Calculated properties

K2Sn2CS (P3m1), +6.75% shear strain between [1-100] and [0001]
functional: DFT (PBEsol)
DOS near E_F (about ±0.2 eV): 0.724 states/eV per atom